Relaxed structures from a DFT study of S on C's site at the Si core of the basal 90° Shockley partial in SiC (P63mc)

They can include metastable forms and reference structures, such as a clean host or a free molecule. Learned potentials proposed many of the starting structures, and made any amorphous part.

The defect in the dipole's cell (C447SSi448), relaxed in r2SCAN:
896
Lattice="19.5304 -20.1947 -1.4829 17.7455 20.1947 1.5496 0 0 12.3107" pbc="T T T"
C 7.016 -2.982 -0.083
Si 5.34 -2.255 -0.098
C 19.117 -17.967 -0.009
Si 20.911 -17.344 -0.018
C 15.697 -15.422 0.011
C 20.991 -15.449 0.001
Si 17.467 -14.8 0.01
Si 22.781 -14.826 0.003
C 17.503 -12.906 0.023
C 22.818 -12.92 0.025
Si 15.737 -12.277 0.026
Si 21.043 -12.286 0.025
Si 26.39 -12.315 0.046
C 10.429 -10.419 0.028
C 15.736 -10.397 0.038
C 21.052 -10.39 0.04
Si 13.961 -9.782 0.038
Si 19.27 -9.76 0.041
Si 24.619 -9.746 0.045
C 8.648 -7.955 0.006
Si 10.42 -7.361 0.038
C 31.824 -5.32 0.045
Si 6.938 -4.856 -0.031
C 33.775 -2.816 0.026
Si 32.029 -2.137 0.047
C 26.399 -10.395 0.05
C 13.939 -7.902 0.051
C 19.247 -7.864 0.055
C 24.616 -7.826 0.053
C 29.981 -7.831 0.061
Si 15.692 -7.26 0.058
Si 21.016 -7.23 0.057
Si 26.399 -7.173 0.057
C 10.412 -5.511 0.06
C 15.639 -5.377 0.077
C 20.959 -5.34 0.068
C 26.386 -5.242 0.059
Si 12.137 -4.822 0.08
Si 17.384 -4.727 0.077
Si 22.724 -4.69 0.072
Si 28.186 -4.566 0.057
C 12.081 -2.936 0.125
C 17.265 -2.835 0.093
C 22.587 -2.8 0.091
C 28.198 -2.587 0.051
Si 15.471 -2.219 0.11
Si 20.763 -2.181 0.088
Si 26.193 -2.034 0.084
C 15.241 -0.334 0.135
C 20.543 -0.301 0.092
C 25.789 -0.214 0.125
Si 18.746 0.325 0.098
Si 24.015 0.371 0.097
Si 10.319 -2.41 0.153
Si 13.419 0.278 0.188
C 9.895 -0.576 0.45
C 8.31 -0.56 1.103
Si 7.893 -2.394 1.443
C 2.943 -0.318 1.428
Si 4.767 0.293 1.374
C 4.945 2.184 1.438
Si 6.782 2.767 1.442
Si 18.255 -17.33 1.533
C 23.662 -15.47 1.538
C 18.336 -15.439 1.545
Si 20.115 -14.811 1.544
Si 7.768 -7.354 1.538
C 7.781 -5.498 1.522
C 4.446 -2.877 1.454
Si 2.726 -2.214 1.462
C 34.91 -0.29 1.543
C 29.678 -0.182 1.493
Si 36.705 0.336 1.534
Si 31.442 0.391 1.531
C 31.6 2.28 1.55
C 6.823 4.677 1.496
Si 10.434 10.431 1.548
C 15.804 12.309 1.536
C 21.102 12.282 1.536
Si 17.591 12.93 1.533
Si 22.875 12.884 1.536
Si 12.252 12.971 1.538
C 17.653 14.823 1.516
C 22.912 14.761 1.515
Si 14.118 15.484 1.521
Si 19.445 15.451 1.509
C 19.568 17.348 1.481
Si 17.829 17.997 1.49
Si 14.835 -14.777 1.552
C 14.859 -12.894 1.563
C 20.154 -12.911 1.561
C 25.49 -12.943 1.578
Si 13.091 -12.275 1.564
Si 18.384 -12.282 1.564
Si 23.714 -12.293 1.569
C 13.088 -10.408 1.574
C 18.389 -10.393 1.578
C 23.726 -10.386 1.581
Si 11.312 -9.811 1.57
Si 16.612 -9.766 1.58
Si 21.941 -9.753 1.581
Si 27.292 -9.745 1.591
C 11.301 -7.949 1.578
C 16.585 -7.876 1.594
C 21.927 -7.848 1.592
C 27.298 -7.812 1.593
Si 13.051 -7.301 1.592
Si 18.347 -7.243 1.596
Si 23.704 -7.205 1.595
Si 29.083 -7.167 1.595
C 13.016 -5.427 1.615
C 18.288 -5.356 1.611
C 23.662 -5.306 1.603
C 29.101 -5.23 1.586
Si 9.543 -4.921 1.601
Si 14.747 -4.754 1.62
Si 20.043 -4.712 1.611
Si 30.939 -4.654 1.583
Si 25.44 -4.633 1.607
C 14.644 -2.861 1.647
C 19.915 -2.821 1.625
C 31.025 -2.756 1.569
C 25.342 -2.742 1.614
Si 18.109 -2.2 1.632
Si 34.701 -2.181 1.56
Si 23.468 -2.142 1.62
Si 29.232 -2.019 1.588
C 17.898 -0.315 1.64
C 23.18 -0.275 1.631
Si 21.392 0.341 1.627
C 10.507 2.085 1.645
C 15.928 2.203 1.635
C 21.236 2.232 1.611
C 26.429 2.386 1.6
Si 12.299 2.769 1.64
Si 17.691 2.839 1.619
Si 22.98 2.875 1.605
Si 33.369 2.885 1.55
Si 28.164 3.02 1.561
C 12.235 4.673 1.598
C 17.608 4.728 1.596
C 22.916 4.761 1.588
C 28.179 4.871 1.566
Si 8.628 5.286 1.56
Si 14.018 5.331 1.595
Si 19.375 5.366 1.59
Si 24.664 5.423 1.582
Si 29.948 5.449 1.565
C 8.637 7.22 1.554
C 13.991 7.24 1.574
C 19.337 7.259 1.573
C 24.642 7.296 1.573
C 29.955 7.319 1.574
Si 12.206 7.862 1.567
Si 17.559 7.879 1.571
Si 22.87 7.891 1.571
Si 28.179 7.916 1.573
C 12.209 9.777 1.552
C 17.551 9.771 1.555
C 22.857 9.764 1.559
Si 15.78 10.406 1.552
Si 21.091 10.395 1.554
Si 26.397 10.375 1.566
C 9.559 -3.09 1.664
Si 12.862 -2.262 1.673
Si 16.091 0.309 1.663
Si 26.642 0.524 1.696
C 12.57 -0.378 1.755
Si 10.702 0.184 1.889
Si 7.495 0.205 2.75
C 5.626 -0.36 2.884
Si 6.938 -4.856 3.047
C 7.016 -2.982 2.995
Si 5.34 -2.255 2.98
Si 2.088 0.322 2.977
Si 28.809 0.545 3.001
C 7.688 2.105 2.97
C 2.251 2.214 2.998
Si 4.063 2.827 2.986
Si 5.933 5.333 3.037
Si 22.077 15.42 3.045
C 16.919 17.362 3.035
C 19.116 -17.968 3.068
Si 20.911 -17.344 3.059
C 15.695 -15.423 3.088
C 20.991 -15.449 3.079
Si 17.467 -14.8 3.087
Si 22.781 -14.826 3.08
C 17.502 -12.907 3.1
C 22.818 -12.919 3.102
Si 15.737 -12.277 3.103
Si 21.043 -12.285 3.102
Si 26.39 -12.313 3.123
C 10.429 -10.42 3.106
C 15.736 -10.397 3.116
C 21.053 -10.389 3.116
C 26.4 -10.392 3.126
Si 13.961 -9.782 3.116
Si 19.271 -9.759 3.119
Si 24.619 -9.744 3.122
C 8.648 -7.955 3.083
C 13.939 -7.903 3.129
C 19.248 -7.863 3.132
C 24.617 -7.825 3.131
C 29.977 -7.822 3.132
Si 10.42 -7.361 3.116
Si 15.692 -7.261 3.135
Si 21.018 -7.229 3.133
Si 26.399 -7.169 3.133
C 10.412 -5.511 3.138
C 20.963 -5.338 3.145
C 31.823 -5.317 3.12
C 26.385 -5.248 3.138
Si 22.73 -4.687 3.145
Si 28.183 -4.56 3.123
C 33.76 -2.812 3.098
C 28.174 -2.589 3.109
Si 31.997 -2.138 3.098
C 32.272 -0.259 3.073
Si 34.059 0.353 3.079
C 34.219 2.242 3.087
C 23.854 2.26 3.145
C 29.01 2.403 3.09
Si 9.544 2.691 3.138
Si 20.347 2.853 3.148
Si 30.767 2.941 3.091
Si 25.567 2.957 3.138
C 9.528 4.627 3.117
C 14.931 4.711 3.138
C 20.269 4.739 3.13
C 25.543 4.825 3.123
C 30.816 4.817 3.101
Si 11.32 5.296 3.128
Si 16.706 5.354 3.131
Si 22.028 5.38 3.125
Si 27.299 5.462 3.108
C 11.31 7.221 3.108
C 16.669 7.253 3.113
C 21.994 7.267 3.112
C 27.294 7.324 3.111
Si 9.531 7.864 3.094
Si 14.885 7.872 3.11
Si 20.22 7.882 3.109
Si 25.519 7.907 3.111
C 9.537 9.79 3.084
C 14.884 9.772 3.093
C 20.208 9.767 3.095
C 25.511 9.769 3.105
Si 13.109 10.415 3.089
Si 18.441 10.402 3.091
Si 23.739 10.382 3.096
C 13.132 12.328 3.077
C 18.461 12.298 3.074
C 23.74 12.257 3.08
Si 14.928 12.943 3.074
Si 20.239 12.916 3.071
C 14.987 14.839 3.061
C 20.296 14.806 3.051
Si 16.792 15.465 3.053
C 15.639 -5.377 3.155
Si 12.137 -4.822 3.158
Si 17.384 -4.728 3.154
C 12.081 -2.936 3.203
C 17.263 -2.836 3.17
C 22.606 -2.797 3.154
Si 10.319 -2.41 3.231
Si 15.47 -2.219 3.187
Si 20.775 -2.181 3.159
Si 26.203 -2.047 3.155
C 15.241 -0.334 3.212
C 20.546 -0.302 3.164
C 25.784 -0.22 3.209
Si 18.748 0.325 3.173
Si 24.014 0.368 3.175
C 13.238 2.171 3.19
C 18.593 2.217 3.158
Si 15.012 2.819 3.17
Si 13.419 0.278 3.265
C 9.895 -0.576 3.528
C 8.31 -0.56 4.18
C 4.446 -2.877 4.532
Si 7.893 -2.394 4.52
Si 2.726 -2.214 4.54
C 2.943 -0.318 4.506
Si 4.767 0.293 4.452
C 4.945 2.184 4.516
Si 6.782 2.767 4.519
Si 18.256 -17.33 4.61
C 23.662 -15.47 4.615
C 18.336 -15.439 4.623
Si 14.834 -14.777 4.629
Si 20.115 -14.811 4.621
C 14.859 -12.894 4.64
C 20.154 -12.911 4.638
Si 13.09 -12.276 4.642
Si 18.384 -12.282 4.641
Si 23.714 -12.293 4.646
Si 11.312 -9.812 4.648
Si 7.768 -7.355 4.616
C 7.781 -5.498 4.6
C 31.021 -2.754 4.639
Si 34.699 -2.181 4.627
Si 29.228 -2.017 4.601
C 34.907 -0.29 4.616
C 29.656 -0.177 4.566
Si 36.704 0.336 4.609
Si 31.429 0.391 4.602
C 31.597 2.278 4.626
Si 33.367 2.884 4.627
Si 28.161 3.015 4.635
C 6.823 4.677 4.574
C 28.178 4.868 4.642
Si 8.628 5.287 4.638
Si 29.947 5.447 4.642
C 8.637 7.221 4.632
Si 12.205 7.864 4.645
Si 17.559 7.879 4.649
Si 22.87 7.891 4.649
C 12.208 9.779 4.629
C 17.552 9.771 4.633
C 22.857 9.764 4.637
Si 10.432 10.439 4.622
Si 15.78 10.406 4.629
Si 21.091 10.395 4.631
Si 26.397 10.375 4.643
C 15.805 12.308 4.614
C 21.102 12.282 4.614
Si 17.591 12.93 4.611
Si 22.875 12.884 4.614
Si 12.249 12.976 4.613
C 17.654 14.823 4.594
C 22.912 14.761 4.592
Si 14.114 15.487 4.597
Si 19.445 15.451 4.586
C 19.571 17.348 4.559
Si 17.832 17.997 4.567
C 18.027 19.892 4.551
C 25.49 -12.943 4.654
C 13.088 -10.409 4.652
C 18.389 -10.393 4.654
C 23.726 -10.386 4.658
Si 16.612 -9.766 4.657
Si 21.941 -9.753 4.658
Si 27.292 -9.745 4.668
C 11.301 -7.949 4.655
C 16.585 -7.876 4.671
C 21.927 -7.848 4.67
C 27.298 -7.812 4.671
Si 13.051 -7.301 4.67
Si 18.347 -7.243 4.673
Si 23.703 -7.205 4.67
Si 29.083 -7.167 4.666
C 13.016 -5.427 4.693
C 18.288 -5.356 4.688
C 23.661 -5.307 4.681
C 29.1 -5.229 4.663
Si 9.543 -4.921 4.678
Si 14.747 -4.754 4.698
Si 20.043 -4.712 4.686
Si 30.937 -4.653 4.654
Si 25.439 -4.634 4.677
C 9.559 -3.09 4.742
C 14.644 -2.861 4.725
C 19.915 -2.821 4.694
C 25.339 -2.743 4.693
Si 18.109 -2.199 4.706
Si 23.465 -2.142 4.691
C 17.898 -0.315 4.715
C 23.169 -0.276 4.707
Si 16.091 0.309 4.74
Si 21.386 0.341 4.701
C 10.507 2.085 4.723
C 15.928 2.203 4.712
C 21.234 2.233 4.688
C 26.423 2.386 4.678
Si 12.299 2.769 4.718
Si 17.691 2.839 4.695
Si 22.978 2.876 4.681
C 12.235 4.673 4.676
C 17.609 4.728 4.673
C 22.915 4.761 4.666
Si 14.018 5.332 4.672
Si 19.375 5.366 4.666
Si 24.664 5.423 4.661
C 13.991 7.241 4.651
C 19.337 7.259 4.65
C 24.641 7.297 4.652
C 29.955 7.318 4.651
Si 28.179 7.915 4.651
Si 12.862 -2.262 4.751
C 12.57 -0.378 4.832
Si 26.617 0.522 4.773
Si 10.702 0.184 4.966
Si 7.495 0.205 5.828
C 5.626 -0.36 5.961
C 7.688 2.105 6.048
C 19.116 -17.967 6.145
Si 20.911 -17.344 6.136
Si 6.938 -4.856 6.124
C 7.016 -2.982 6.073
Si 5.34 -2.255 6.058
Si 32.025 -2.136 6.148
C 32.275 -0.257 6.144
Si 2.087 0.322 6.055
Si 28.784 0.556 6.08
C 2.251 2.214 6.075
Si 4.063 2.827 6.063
Si 5.933 5.333 6.114
Si 14.928 12.943 6.15
Si 20.239 12.916 6.149
C 14.987 14.839 6.136
C 20.296 14.806 6.129
Si 22.077 15.42 6.123
Si 16.792 15.465 6.13
C 16.918 17.362 6.11
C 15.697 -15.42 6.165
C 20.99 -15.449 6.156
Si 17.468 -14.799 6.165
Si 22.781 -14.826 6.158
C 17.503 -12.906 6.178
C 22.818 -12.92 6.179
Si 15.737 -12.278 6.181
Si 21.043 -12.286 6.18
Si 26.39 -12.315 6.199
C 10.429 -10.42 6.184
C 15.736 -10.397 6.193
C 21.052 -10.39 6.193
C 26.399 -10.395 6.203
Si 13.961 -9.782 6.193
Si 19.27 -9.76 6.196
Si 24.619 -9.746 6.199
C 8.648 -7.956 6.161
C 13.939 -7.903 6.207
C 19.247 -7.864 6.209
C 24.616 -7.826 6.209
C 29.98 -7.831 6.202
Si 10.42 -7.361 6.193
Si 15.692 -7.26 6.213
Si 21.016 -7.23 6.21
Si 26.398 -7.174 6.208
C 10.412 -5.511 6.216
C 15.639 -5.376 6.232
C 20.959 -5.34 6.223
C 31.823 -5.319 6.194
C 26.385 -5.242 6.217
Si 12.137 -4.822 6.236
Si 17.384 -4.727 6.231
Si 22.723 -4.69 6.218
Si 28.183 -4.565 6.191
C 17.266 -2.835 6.246
C 22.586 -2.8 6.22
C 33.772 -2.814 6.17
C 28.191 -2.584 6.171
Si 20.762 -2.181 6.23
Si 26.186 -2.033 6.223
C 20.539 -0.301 6.24
Si 18.744 0.325 6.249
Si 23.995 0.372 6.248
Si 34.063 0.355 6.152
C 18.59 2.218 6.235
C 34.22 2.244 6.163
C 23.849 2.263 6.224
C 29.008 2.406 6.165
Si 9.544 2.691 6.215
Si 15.012 2.819 6.247
Si 20.344 2.855 6.224
Si 30.766 2.942 6.166
Si 25.565 2.957 6.216
C 9.528 4.627 6.194
C 14.931 4.711 6.216
C 20.268 4.74 6.207
C 25.542 4.825 6.201
C 30.816 4.816 6.179
Si 11.32 5.296 6.206
Si 16.706 5.354 6.208
Si 22.027 5.382 6.202
Si 27.3 5.456 6.187
C 11.31 7.221 6.185
C 16.67 7.253 6.19
C 21.993 7.268 6.189
C 27.294 7.321 6.19
Si 9.531 7.864 6.17
Si 14.885 7.872 6.187
Si 20.22 7.883 6.187
Si 25.52 7.906 6.189
C 9.537 9.79 6.159
C 14.884 9.772 6.171
C 20.208 9.767 6.173
C 25.511 9.769 6.183
Si 13.109 10.415 6.165
Si 18.441 10.402 6.169
Si 23.739 10.382 6.174
C 13.132 12.328 6.152
C 18.461 12.298 6.152
C 23.741 12.256 6.157
C 12.081 -2.936 6.28
Si 10.319 -2.41 6.309
Si 15.472 -2.219 6.264
C 15.242 -0.334 6.29
C 25.753 -0.219 6.279
Si 13.419 0.278 6.343
C 13.239 2.171 6.268
C 9.895 -0.576 6.606
C 8.311 -0.56 7.258
Si 29.393 -1.942 7.483
Si 4.767 0.293 7.529
C 4.446 -2.877 7.609
Si 7.893 -2.394 7.598
Si 2.725 -2.214 7.617
C 2.942 -0.318 7.583
C 29.689 -0.147 7.631
C 4.944 2.184 7.593
Si 6.782 2.767 7.597
C 19.568 17.348 7.636
Si 17.829 17.997 7.644
C 18.024 19.892 7.627
Si 18.257 -17.329 7.688
C 23.662 -15.47 7.693
C 18.336 -15.438 7.7
Si 14.834 -14.779 7.707
Si 20.116 -14.811 7.699
C 14.859 -12.895 7.718
C 20.155 -12.911 7.716
C 25.49 -12.944 7.732
Si 13.091 -12.276 7.719
Si 18.385 -12.282 7.719
Si 23.713 -12.296 7.723
C 13.088 -10.409 7.729
C 18.389 -10.393 7.732
C 23.725 -10.389 7.734
Si 11.312 -9.811 7.725
Si 16.612 -9.766 7.735
Si 21.939 -9.755 7.735
Si 27.291 -9.755 7.744
C 11.301 -7.949 7.733
C 16.585 -7.876 7.749
C 21.923 -7.851 7.747
C 27.296 -7.823 7.747
Si 7.768 -7.355 7.694
Si 13.052 -7.301 7.747
Si 23.697 -7.211 7.747
Si 29.09 -7.206 7.735
C 7.781 -5.498 7.677
C 29.106 -5.256 7.729
Si 30.949 -4.666 7.73
Si 25.424 -4.648 7.749
C 31.057 -2.764 7.704
C 25.287 -2.749 7.747
Si 34.696 -2.179 7.708
C 34.904 -0.288 7.693
Si 36.703 0.336 7.686
Si 31.457 0.409 7.68
C 31.604 2.286 7.703
Si 33.372 2.889 7.704
Si 28.163 3.003 7.717
C 6.823 4.677 7.651
C 22.913 4.765 7.743
C 28.179 4.86 7.723
Si 8.628 5.286 7.715
Si 14.019 5.331 7.75
Si 19.375 5.366 7.744
Si 24.663 5.424 7.739
Si 29.947 5.444 7.721
C 8.637 7.22 7.709
C 13.991 7.24 7.729
C 19.337 7.259 7.728
C 24.641 7.297 7.73
C 29.954 7.316 7.729
Si 12.206 7.862 7.722
Si 17.559 7.879 7.726
Si 22.869 7.891 7.727
Si 28.179 7.914 7.729
C 12.209 9.777 7.706
C 17.551 9.771 7.711
C 22.857 9.764 7.714
Si 10.434 10.431 7.695
Si 15.78 10.406 7.707
Si 21.091 10.394 7.709
Si 26.398 10.375 7.721
C 15.804 12.309 7.692
C 21.102 12.282 7.691
Si 17.591 12.931 7.688
Si 22.875 12.884 7.692
Si 12.252 12.972 7.687
C 17.653 14.823 7.671
C 22.912 14.761 7.67
Si 14.117 15.485 7.672
Si 19.445 15.451 7.664
Si 18.347 -7.243 7.751
C 13.016 -5.427 7.77
C 18.287 -5.356 7.766
C 23.654 -5.312 7.759
Si 9.543 -4.921 7.756
Si 14.747 -4.754 7.775
Si 20.042 -4.712 7.764
C 9.559 -3.09 7.819
C 14.645 -2.86 7.803
C 19.915 -2.82 7.774
Si 12.863 -2.261 7.828
Si 18.108 -2.199 7.785
Si 23.407 -2.138 7.753
C 17.898 -0.315 7.795
C 23.153 -0.27 7.784
Si 16.091 0.31 7.818
Si 21.373 0.345 7.778
Si 26.625 0.512 7.809
C 10.507 2.085 7.801
C 15.927 2.203 7.79
C 21.229 2.235 7.765
C 26.424 2.379 7.754
Si 12.3 2.769 7.795
Si 17.69 2.839 7.773
Si 22.972 2.884 7.756
C 12.235 4.673 7.753
C 17.608 4.728 7.751
C 12.571 -0.378 7.91
Si 10.702 0.184 8.044
Si 7.495 0.205 8.905
C 5.626 -0.36 9.039
Si 5.34 -2.255 9.135
Si 2.086 0.322 9.132
C 7.687 2.105 9.126
Si 4.062 2.827 9.141
C 19.117 -17.967 9.224
Si 20.911 -17.344 9.215
C 15.698 -15.42 9.244
C 20.991 -15.449 9.234
Si 17.469 -14.799 9.242
Si 22.781 -14.826 9.236
C 8.648 -7.955 9.239
Si 6.938 -4.856 9.202
C 7.016 -2.982 9.15
C 32.275 -0.251 9.227
Si 34.066 0.356 9.233
Si 28.796 0.513 9.196
C 2.251 2.214 9.153
C 34.221 2.244 9.241
C 29.012 2.378 9.247
Si 30.768 2.935 9.247
Si 5.933 5.332 9.192
Si 9.532 7.862 9.248
C 9.538 9.788 9.237
C 14.884 9.773 9.248
Si 13.109 10.414 9.243
Si 18.441 10.403 9.246
C 13.131 12.329 9.231
C 18.461 12.299 9.23
C 23.741 12.256 9.235
Si 14.928 12.944 9.228
Si 20.239 12.916 9.227
C 14.986 14.841 9.214
C 20.296 14.806 9.207
Si 22.077 15.42 9.201
Si 16.792 15.466 9.208
C 16.915 17.363 9.189
C 17.503 -12.906 9.256
C 22.818 -12.92 9.258
Si 15.737 -12.277 9.258
Si 21.043 -12.286 9.258
Si 26.39 -12.317 9.278
C 10.429 -10.42 9.261
C 15.736 -10.397 9.271
C 21.052 -10.39 9.272
C 26.399 -10.397 9.282
Si 13.961 -9.782 9.271
Si 19.27 -9.76 9.274
Si 24.614 -9.755 9.278
C 13.939 -7.902 9.284
C 19.247 -7.864 9.287
C 24.605 -7.837 9.286
C 29.979 -7.832 9.287
Si 10.42 -7.361 9.271
Si 15.692 -7.26 9.29
Si 21.015 -7.231 9.289
Si 26.383 -7.212 9.288
C 10.412 -5.511 9.293
C 15.639 -5.376 9.31
C 20.958 -5.339 9.301
C 26.364 -5.276 9.294
C 31.824 -5.314 9.274
Si 12.137 -4.822 9.313
Si 28.18 -4.823 9.281
Si 17.384 -4.727 9.309
Si 22.721 -4.69 9.301
C 17.266 -2.835 9.325
C 22.589 -2.797 9.311
C 33.76 -2.81 9.253
S 28.142 -2.527 9.268
Si 15.472 -2.219 9.342
Si 20.76 -2.18 9.315
Si 32.011 -2.125 9.253
Si 25.84 -1.968 9.311
C 20.54 -0.299 9.323
Si 18.744 0.326 9.33
Si 23.968 0.399 9.325
C 13.239 2.171 9.346
C 18.59 2.218 9.314
C 23.841 2.276 9.3
Si 9.544 2.691 9.293
Si 15.012 2.819 9.325
Si 20.343 2.856 9.304
Si 25.566 2.954 9.293
C 9.528 4.627 9.272
C 14.931 4.711 9.293
C 20.268 4.741 9.286
C 25.542 4.823 9.278
C 30.815 4.812 9.257
Si 11.32 5.295 9.284
Si 16.706 5.354 9.287
Si 22.026 5.382 9.281
Si 27.3 5.457 9.263
C 11.311 7.22 9.263
C 16.67 7.253 9.268
C 21.993 7.268 9.268
C 27.294 7.321 9.266
Si 14.885 7.872 9.265
Si 20.219 7.883 9.265
Si 25.519 7.906 9.267
C 20.208 9.767 9.25
C 25.511 9.769 9.26
Si 23.739 10.382 9.252
C 12.082 -2.936 9.358
Si 10.32 -2.41 9.386
C 15.242 -0.333 9.368
C 25.733 -0.173 9.353
Si 13.419 0.278 9.421
C 9.895 -0.576 9.683
C 8.311 -0.56 10.335
Si 4.767 0.293 10.607
C 4.446 -2.877 10.687
Si 7.893 -2.394 10.675
Si 2.725 -2.214 10.695
C 2.942 -0.318 10.661
C 4.944 2.184 10.671
Si 6.782 2.767 10.675
C 6.823 4.677 10.729
C 17.653 14.823 10.749
C 22.912 14.761 10.748
Si 19.445 15.451 10.741
C 19.568 17.348 10.714
Si 17.829 17.998 10.722
C 18.024 19.893 10.705
Si 18.257 -17.329 10.767
C 23.662 -15.47 10.771
C 18.337 -15.438 10.778
Si 14.837 -14.775 10.785
Si 20.116 -14.811 10.777
C 14.86 -12.893 10.796
C 20.155 -12.911 10.794
C 25.49 -12.944 10.811
Si 13.091 -12.275 10.797
Si 18.385 -12.282 10.797
Si 23.713 -12.296 10.802
C 13.088 -10.408 10.807
C 18.389 -10.393 10.81
C 23.725 -10.389 10.815
Si 11.312 -9.811 10.803
Si 16.611 -9.766 10.812
Si 21.939 -9.755 10.814
Si 27.291 -9.755 10.826
C 11.301 -7.948 10.81
C 16.585 -7.876 10.827
C 21.923 -7.851 10.826
C 27.297 -7.823 10.827
Si 7.768 -7.354 10.771
Si 13.052 -7.301 10.825
Si 18.347 -7.243 10.829
Si 23.698 -7.211 10.829
Si 29.09 -7.206 10.836
C 7.781 -5.498 10.755
C 13.016 -5.427 10.848
C 18.287 -5.356 10.844
C 23.655 -5.311 10.836
C 29.107 -5.257 10.832
Si 9.543 -4.921 10.834
Si 20.042 -4.712 10.844
Si 30.951 -4.667 10.817
Si 25.425 -4.647 10.846
C 31.062 -2.765 10.815
Si 34.697 -2.179 10.789
C 34.907 -0.288 10.773
C 29.71 -0.154 10.762
Si 36.705 0.336 10.765
Si 31.468 0.408 10.775
C 21.231 2.235 10.845
C 31.607 2.287 10.785
C 26.429 2.38 10.83
Si 22.974 2.883 10.841
Si 33.375 2.89 10.784
Si 28.166 3.01 10.792
C 12.235 4.673 10.831
C 17.608 4.728 10.829
C 22.914 4.765 10.823
C 28.18 4.864 10.797
Si 8.628 5.286 10.793
Si 14.019 5.331 10.828
Si 19.375 5.366 10.823
Si 24.664 5.423 10.817
Si 29.948 5.446 10.798
C 8.637 7.22 10.787
C 13.992 7.24 10.807
C 19.337 7.259 10.806
C 24.641 7.296 10.807
C 29.955 7.317 10.806
Si 12.206 7.861 10.8
Si 17.559 7.879 10.804
Si 22.869 7.891 10.805
Si 28.179 7.915 10.806
C 12.209 9.777 10.784
C 17.551 9.771 10.788
C 22.857 9.764 10.792
Si 10.434 10.428 10.777
Si 15.78 10.406 10.785
Si 21.091 10.395 10.787
Si 26.398 10.375 10.799
C 15.804 12.309 10.769
C 21.102 12.282 10.769
Si 17.591 12.931 10.766
Si 22.875 12.884 10.769
Si 12.252 12.97 10.768
Si 14.119 15.488 10.752
Si 14.747 -4.754 10.853
C 9.559 -3.09 10.897
C 14.645 -2.86 10.881
C 19.915 -2.82 10.856
C 25.289 -2.748 10.873
Si 12.863 -2.261 10.906
Si 18.108 -2.199 10.865
Si 23.41 -2.138 10.87
C 17.898 -0.315 10.874
C 23.163 -0.27 10.868
Si 16.091 0.31 10.897
Si 21.379 0.345 10.863
Si 26.651 0.517 10.913
C 10.507 2.085 10.878
C 15.927 2.203 10.868
Si 12.299 2.769 10.873
Si 17.69 2.839 10.852
Si 29.397 -1.943 11.02
C 12.57 -0.378 10.988
Si 10.702 0.184 11.122
Si 7.495 0.205 11.983
C 5.626 -0.36 12.116
Si 2.087 0.322 12.21
C 7.687 2.105 12.203
C 2.251 2.214 12.231
Si 4.063 2.827 12.219
C 32.289 -0.258 12.312
Si 34.071 0.355 12.316
Si 28.813 0.562 12.271
C 34.223 2.244 12.321
C 29.016 2.413 12.327
Si 30.772 2.946 12.327
C 9.528 4.627 12.35
C 30.819 4.82 12.335
Si 5.933 5.332 12.27
Si 27.3 5.459 12.34
C 11.311 7.22 12.341
C 16.67 7.253 12.346
C 21.993 7.268 12.346
C 27.294 7.322 12.343
Si 9.532 7.862 12.327
Si 14.885 7.872 12.343
Si 20.22 7.883 12.343
Si 25.519 7.906 12.344
C 9.539 9.788 12.317
C 14.884 9.773 12.326
C 20.208 9.767 12.328
C 25.511 9.769 12.338
Si 13.109 10.414 12.322
Si 18.441 10.403 12.324
Si 23.739 10.382 12.329
C 13.131 12.329 12.309
C 18.461 12.299 12.307
C 23.741 12.256 12.313
Si 14.928 12.943 12.306
Si 20.239 12.916 12.304
C 14.986 14.84 12.292
C 20.296 14.806 12.284
Si 22.077 15.42 12.278
Si 16.792 15.466 12.286
C 16.915 17.362 12.266
C 13.238 2.171 12.423
C 18.591 2.218 12.393
C 23.854 2.261 12.376
Si 9.544 2.691 12.37
Si 15.012 2.818 12.403
Si 20.345 2.854 12.383
Si 25.57 2.954 12.37
C 14.931 4.711 12.371
C 20.269 4.74 12.364
C 25.544 4.823 12.355
Si 11.32 5.295 12.361
Si 16.706 5.354 12.364
Si 22.027 5.382 12.36
C 18.025 19.893 13.784
